Crystal	Symmetry	Functional	Result
NbVN2	Imm2	MACE-MPA-0 (machine-learned potential)	shear modulus (Hill average) 124.3 GPa; Young's modulus (Hill average) 330.9 GPa; Poisson's ratio (Hill average) 0.331; longitudinal speed of sound in a polycrystal 8.299 km/s; transverse speed of sound in a polycrystal 4.169 km/s; elastic Debye temperature 646.6 K
YSi3	I4/mmm	r²SCAN	density of states within about 0.4 eV of the Fermi level 0.342 states/eV per atom